{"compound": "rock-salt TlBr", "space_group": "Fm-3m", "experimental value": "TlBr (cubic, Pm-3m): static permittivity = 29.8 (298 K)", "method": "SOGGA", "low-frequency dielectric constant": 18.6}
{"compound": "Cs3RbTe2", "space_group": "P-4m2", "system": "+0.75% biaxial strain in the (001) plane", "method": "r2SCAN+D3(BJ)", "low-frequency dielectric constant": 5.7}